Simulation summary

r²SCAN+rVV10 run on clean Ru(0001), reaction Ru(chd)(CO)3 → Ru(chd)(CO)2* + CO* (Ru(chd)(CO)3 = tricarbonyl(1,3-cyclohexadiene)ruthenium) at a full inhibitor layer of bis(dimethylamino)dimethylsilane (bound by SiMe2(NMe2)2 → SiC6H17N2* + ½ H2; 1.9 per nm²), less one molecule per cell,, in-plane cell area 1.57 nm² (remark: an unconfirmed saddle) finished: Bader charge on the reacting C atom in the transition state = 0.44 e
r²SCAN+rVV10 run on clean W(110), reaction Hf(NMe2)4 → C8H23HfN4* + H* (by C-H scission; Hf(NMe2)4 = tetrakis(dimethylamido)hafnium) at a full inhibitor layer of benzenethiol (bound by PhSH → C6H5* + S* + ½ H2; 2.0 per nm²), in-plane cell area 1.48 nm² (remark: an unconfirmed saddle) finished: Bader charge on the reacting C atom in the transition state = 0.55 e, Bader charge on the reacting H atom in the transition state = -0.25 e
r²SCAN+rVV10 run on α-cristobalite SiO2(101) with 4.9 single silanols per nm², reaction O-InMe2* + NH2 → O-InMe(CH2)* + NH3 (hydrogen abstraction by a radical; following O-H* + InMe3 → O-InMe2* + CH4; the grafted In is bonded to one O and one OH of the surface), 1.63 nm² cell (remark: charges from the smooth valence density) finished: net Bader charge of the reacting C at the TS = -0.53 e, net Bader charge of the reacting H at the TS = 0.26 e, net Bader charge of the reacting N at the TS = -1.00 e
r²SCAN+rVV10 run on otherwise hydrogen-terminated 4H-SiC(000-1) surface with steps one bilayer high, reaction H2O(g) → OH* + H* (dissociative adsorption; OH goes to the Si atom and H to the C atom) at an atom of a step's edge and a top atom bonded to it (bare Si and bare C), in-plane supercell area 2.62 nm² finished: Bader charge on the reacting C atom in the transition state = -2.77 e, Bader charge on the reacting Si atom in the transition state = 2.96 e, Bader charge on the reacting O atom in the transition state = -1.31 e, Bader charge on the reacting H atom in the transition state = 0.56 e